First-principles data

the reaction SiH2N(CH3)2* → N(CH3)2* + SiH2* on Si-terminated Mo3Si(110) / optB88-vdW//rev-vdW-DF2 (remark: not checked against measurements) / ΔE<sub>r</sub> (each adsorbed species calculated separately): 0.29 eV
dimerized Si(100)-(2×1) with one terminal Si-H bond per dimer atom, etch step F2(g) → F (on a further Si) + F (on the site's own Si), with the surface's Si-Si (the named bond) parted (the first reaction of F2 near the Si-Si back bond of (*O)(*Si)(*SiH)SiH; O inserted in one of its back bonds), 1.18 nm² surface cell / rev-vdW-DF2//r2SCAN+rVV10 (remark: not checked against measurements) / reaction energy from separated reactants to product: -6.03 eV
the reaction TaI5* → TaI4* + I* on Si-terminated TaSi2(10-12) / rev-vdW-DF2 (remark: this method puts whole depositions too far uphill; the surface itself rearranges) / ΔE<sub>r</sub> (each adsorbed species calculated separately): -1.31 eV
Ge monolayer on Si(001)-(2×1), bare except at the reaction site, reaction SiH2CH3* → SiH(CH3)* + H* (decomposition of an adsorbed fragment; the group's H moves to a surface Ge atom that is three or more bonds from its site, and its Si atom bonds to a surface Ge atom that is two bonds from its site) at the two atoms of one dimer (Ge-SiH2CH3 and Ge-H), 2.36 nm² surface cell / RPBE//r2SCAN+rVV10 (remark: not checked against measurements) / reaction energy to the product, at the best site found: 0.02 eV